Calculated properties

Si<sub>2</sub>N<sub>2</sub>O, recoiling O atom, single 15.7 eV recoil event, 200-atom sinoite supercell with a > b > c at 0 K, struck atom 2-fold coordinated by Si, momentum along [-0.15 1 0.99], at 64° to the direction of a bonded atom, initial line of flight passing 0.7 Å from the O atom 3.3 Å ahead by HSE06 on r2SCAN geometries (remark: not checked against measurements) → excess potential energy ΔE<sub>pot</sub> over the pristine lattice at the trajectory's highest-energy snapshot 13.75 eV
HfO<sub>2</sub>, recoiling Hf atom, monoclinic P2_1/c baddeleyite structure with a < b < c and β = 99°, CN = 7 (O), 192-atom cell, 0 K, knock-on about 3° from the direction straight at one bonded neighbour, 3° off aiming at a bonded neighbour, 112° to [001], line of flight 0.2 Å from the O atom 2.0 Å in front, one MD trajectory after a 51.4 eV recoil by RPBE on r2SCAN geometries (remark: not checked against measurements) → excess potential energy ΔE<sub>pot</sub> over the pristine lattice at the trajectory's highest-energy snapshot 32.88 eV
Si<sub>3</sub>N<sub>4</sub>, recoiling N atom, β-Si<sub>3</sub>N<sub>4</sub>-type, C3-axis site, 3 Si neighbours, 182-atom cell, 0 K, knock-on aimed about 3° off one bond, toward its partner, 3° from the nearest bonded-neighbour direction, 87° to the c axis, miss distance 0.1 Å to the Si atom 1.7 Å ahead, single run at 51.4 eV recoil energy by RPBE on r2SCAN geometries (remark: not checked against measurements) → excess potential energy ΔE<sub>pot</sub> over the pristine lattice at the trajectory's highest-energy snapshot 38.61 eV
ordered In<sub>0.5</sub>Ga<sub>0.5</sub>As, recoiling Ga atom, CuAu-ordered zinc blende, PKA bonded to 4 As, 144-atom supercell, 0 K, recoil along [0.33 -1 -0.5], 25° from the nearest bond direction, impact parameter 1.0 Å to the As atom 2.3 Å ahead, single trajectory at E<sub>PKA</sub> = 11.9 eV by HSE06 on r2SCAN geometries (remark: not checked against measurements) → excess potential energy ΔE<sub>pot</sub> over the pristine lattice at the trajectory's highest-energy snapshot 9.99 eV